First-principles data

Task: estimate the DFT-r2SCAN result for B1 cadmium telluride (+1.5% biaxial (111) strain at constant perpendicular cell length).
Answer: density of states within about 0.2 eV of the Fermi level 0.425 states/eV per atom, mean Fermi velocity 4.881 10⁵ m/s, energy relative to the unstrained cell 3.856 meV/atom and mean in-plane stress, positive in tension 1.689 GPa

Task: estimate the MS-B86bl result for Ni₃Hf₃Ge₂Si in P6̄2m, No. 189 (under biaxial strain of +3.6% in the (101̄0) plane).
Answer: density of states within about 0.2 eV of the Fermi level 0.473 states/eV per atom

Task: estimate the TM result for Pt₂Fe₅ in C2/m, No. 12.
Answer: density of states within about 0.2 eV of the Fermi level 0.740 states/eV per atom, spin polarisation near the Fermi level -42.42 % and largest spin moment on one atom 2.797 μB

Q: What does SCAN+rVV10 give for SnAgPd₂ in P4/mmm, No. 123?
A: The density of states within about 0.2 eV of the Fermi level is 0.582 states/eV per atom.

Q: What does DFT-PBEsol give for WZr₄N₄ in I4/m, No. 87?
A: The density of states within about 0.2 eV of the Fermi level is 0.212 states/eV per atom.

Q: What does DFT-PBEsol give for MgMn₂Ti in P4/mmm, No. 123 (remark: doubtful)?
A: The density of states within about 0.2 eV of the Fermi level is 0.900 states/eV per atom, the mean Fermi velocity is 2.511 10⁵ m/s, the spin polarisation near the Fermi level is -53.80 %, the largest spin moment on one atom is 2.248 μB, the magnetocrystalline anisotropy (positive for an easy axis) is -0.006 meV/atom and the magnetocrystalline anisotropy per volume (positive for an easy axis) is -0.074 MJ/m³.

Task: estimate the MGGAC result for Ti2TaC in P63/mmc (at 20 GPa).
Answer: density of states within about 0.2 eV of the Fermi level 0.738 states/eV per atom

Task: estimate the DFT-r2SCAN result for Mn3FeCo4 in P4/mmm.
Answer: density of states within about 0.2 eV of the Fermi level 0.641 states/eV per atom, spin polarisation near the Fermi level 69.97 %, largest spin moment on one atom 3.181 μB and orbital moment of the most magnetic element 0.007 μB

Task: estimate the optB88-vdW result for CuSb in P2₁/m, No. 11 (at 4 gigapascals).
Answer: density of states within about 0.2 eV of the Fermi level 0.397 states/eV per atom and mean Fermi velocity 9.837 10⁵ m/s

Q: What does GAM give for Pt2Pd3Ni3 in Pmmm?
A: The density of states within about 0.2 eV of the Fermi level is 1.623 states/eV per atom, the spin polarisation near the Fermi level is -77.06 % and the largest spin moment on one atom is 0.949 μB.

Task: estimate the DFT-PBEsol result for IrCr₅ in P4/mmm, No. 123 (under biaxial strain of +1.5% in the (001) plane).
Answer: density of states within about 0.2 eV of the Fermi level 1.023 states/eV per atom, spin polarisation near the Fermi level 6.27 %, largest spin moment on one atom 0.677 μB, orbital moment of the most magnetic element 0.002 μB, energy relative to the unstrained cell 6.598 meV/atom and mean in-plane stress, positive in tension 5.647 GPa

Task: estimate the LDA (VWN) result for Al₃CoCu₂ in P4/mmm, No. 123.
Answer: density of states within about 0.2 eV of the Fermi level 0.438 states/eV per atom and largest spin moment on one atom 0.001 μB